{"formula": "gas-phase addition reaction of MoO2Cl2 with SiH4 giving MoO(SiH3)(OH)Cl2", "xc": "ωB97X-D3(BJ)", "Mo Hirshfeld charge (product) [e]": 0.75}
{"formula": "gas-phase reaction MoO2Br2 + cyclo[NHSiH2NHSiH2] → MoO(cyclo[NSiH2NHSiH2])(OH)Br2", "case": "second reactant: a molecular model of a silazane ring of two Si; surface modeled: silicon nitride", "xc": "ωB97X-D3(BJ)", "Mo Hirshfeld charge (product) [e]": 0.85}